Computed values

* amorphous SiO2 with 4.1 OH per nm², WF6 adsorbed on a full inhibitor layer of (dimethylamino)trimethylsilane (bound by SiMe3(NMe2) + H* → SiC3H9* + C2H7N; 2.8 per nm²), 1.45 nm² cell: r2SCAN+rVV10 (remark: one patch of a glass that a learned potential made; the slab has a lower form) minimum F(molecule)–H(inhibitor) distance 2.63 Å, h(W) of the precursor above the uppermost heavy atom of the unperturbed layer 1.2 Å, net QTAIM (Bader) charge of the adsorbed species -0.04 e
* clean TiN(100) surface, WF6 adsorbed on a full inhibitor layer of butanethiol (bound by BuSH → C4H9S* + ½ H2; 5.6 per nm²), A = 1.78 nm² per cell: r2SCAN+rVV10 (remark: its electronic state is in doubt; the reference layer relaxed to a lower form) minimum F(molecule)–H(inhibitor) distance 2.42 Å, h(W) of the precursor above the uppermost heavy atom of the unperturbed layer 3.0 Å, net QTAIM (Bader) charge of the adsorbed species -0.32 e